Computed values

compound  space group  case  theory  lowest Γ-point phonon frequency excluding acoustic modes (imaginary reported as negative) [cm^-1]
rhombohedral AlB3N2P2  R3m  -  GFN1-xTB (tight binding)  143.6
trigonal ZnAl2SnO6  P-3m1  ε_biax = -1% in the (0001) plane  SevenNet-l3i5+D3(BJ) (machine-learned potential)  54.84